## Ir(111) with adsorbed CH3CH2I
rev-vdW-DF2 results
shortest bond from adsorbate I to surface Ir: 2.70 Å
C-H bond length within the adsorbate: 1.10 Å
C-C bond length within the adsorbate: 1.50 Å
C-I bond length within the adsorbate: 2.27 Å